DFT results

When grain-boundary diffusion of Zr along the (11-21)[1-100] symmetric tilt boundary of hcp Ru is calculated with r2SCAN meta-GGA (remark: this method missed its lab check), the energy of the substitutional Zr above the most stable state of Zr there is 0.00 eV and the energy of the pair of substitutional Zr and a vacancy on Ru sites above the most stable state of Zr there is 1.22 eV.
We ran RPBE on Zr diffusion along the coincidence interface of Mo(001) with TiN(001) (coincidence-site match of 8:9 surface cells, θ = 45°, TiN strain -0.7%, -0.7%) (remark: the same calculation in r2SCAN missed its lab check; an idealized interface) and found that its energy of the substitutional Zr above the most stable state of Zr there is 0.00 eV and its energy of the pair of substitutional Zr and a vacancy on Mo sites above the most stable state of Zr there is 0.82 eV.
When Zr diffusion along the coincidence interface of Rh(111) with O-terminated α-quartz SiO2(0001) (matched at 13:4 surface cells, rotated by 13.9°, SiO2 strained by -1.5% and -1.5%) is calculated with r2SCAN meta-GGA (remark: this method missed its lab check; an idealized interface), the energy of the substitutional Zr above the most stable state of Zr there is 0.00 eV.